rhombohedral Li$_{8}$VO$_{6}$ (space group R$\bar{3}$), +1% biaxial strain in the (0001) plane / SCAN / largest local magnetic moment (spin contribution): 1.022 μ_B
Mo3ScN (space group Pm-3m), at 1.5 GPa / GGA-PBEsol / density of states within about 0.2 eV of the Fermi energy: 0.998 states/eV per atom